Simulation summary

C5H6MnN2O6 (No. 14)
functional: r²SCAN+U+rVV10
per-atom electron population of the occupied Mn(3d) states: 5.2
mean energy of the filled manganese 3d states measured from the valence band edge: -2.08 eV
per-atom electron population of the occupied C(2p) states: 2.2
mean energy of the filled carbon 2p states measured from the valence band edge: -5.81 eV
per-atom electron population of the occupied O(2p) states: 4.8
mean energy of the filled oxygen 2p states measured from the valence band edge: -4.30 eV